{"formula": "trigonal NiCoSnF6", "sg": "P312", "case": "Mössbauer signal from 119Sn nuclei", "xc": "r2SCAN", "Sn isomer shift δ (vs. CaSnO3 or SnO2) [mm/s]": 4.58, "Mössbauer quadrupole splitting of tin [mm/s]": 0.19, "principal EFG component V_zz at the Sn site [×10²¹ V/m²]": -2.33, "Sn quadrupolar asymmetry parameter η_Q": 0.00}